Calculated properties

| crystal | symmetry | system | method | remark | result | measured |
|---|---|---|---|---|---|---|
| orthorhombic CSi₂O₆ | C222 | - | B3LYP | - | calculated lowest direct band-gap energy E_dir 8.177 eV | - |
| rhombohedral AlGa₂InSb₄ | R3m | - | PET-MAD-S 1.6 (machine-learned potential) | without LO-TO splitting | highest-frequency Γ mode without LO–TO splitting 317 cm⁻¹ | - |
| beta-K2SO4-type Ba₂SiO₄ | - | -1.5% biaxial strain parallel to (010) | DFT-PBEsol | - | largest Ba–ligand distance in the first coordination shell 2.783 angstrom; strain perpendicular to the (010) plane 1.306 % | - |
| monoclinic SnGe₃S₂Se₂ | Pm | +0.8% biaxial strain parallel to (001) | rev-vdW-DF2 | - | largest Sn–ligand distance in the first coordination shell 2.765 angstrom; strain perpendicular to the (001) plane -0.430 % | - |
| Hf5C2N3 | C2/m | -4.5% biaxial strain in the (001) plane | DFT-PBE | - | cell volume per atom 11.3 A^3/atom | - |
| tetragonal VHfO₄ | P4̄m2 | - | LAK | - | maximum site-projected spin moment 1.104 μB | - |
| WS2 | P63mc | - | DFT-r2SCAN | - | D(E) averaged from about 0.2 eV below to about 0.2 eV above EF 0.349 states/eV per atom | - |
| Zn6S5Se | P3m1 | - | MACE-MPA-0 (machine-learned potential) | - | formation enthalpy -0.79 eV atom⁻¹ | - |
| trigonal SiGe | P3m1 | - | SevenNet-l3i5 (machine-learned potential) | - | bulk modulus B 79 GPa | - |
| hexagonal GaP | P6₃/mmc | - | r2SCAN+rVV10 | - | bulk modulus B 43 GPa | GaP (cubic, F-43m): bulk modulus = 89 GPa |
| Sn2GeSi5 | Pm | - | GFN1-xTB (tight binding) | - | cell volume per atom 24.3 A^3/atom | - |
| monoclinic GaAlIn₄Sc₄N₁₀ | Pm | - | PET-MAD-S 1.6 (machine-learned potential) | - | cell volume per atom 11.3 A^3/atom | - |
| β-PbLi | - | - | DFT-PBE | - | D_calc 7.852 g cm⁻³; avg. NN distance rNN 3.087 angstrom; cell parameter a 3.564 angstrom; average distance from the Pb site to its 8 nearest neighbors 3.087 angstrom | a = 3.52 Å (CsCl type) |
| monoclinic AlGaIn₂S₆ | Cm | - | DFT (LDA) | - | formation enthalpy -0.83 eV atom⁻¹ | - |
| monoclinic MoWTe₄ | P2₁/m | -2.4% biaxial strain parallel to (001) | optB88-vdW | - | D(E) averaged from about 0.4 eV below to about 0.4 eV above EF 0.271 states/eV per atom | - |
| orthorhombic Hf₂ZrO₆ | C222 | P = 1.5 GPa | DFT-PBEsol | - | cell volume per atom 24.1 A^3/atom | - |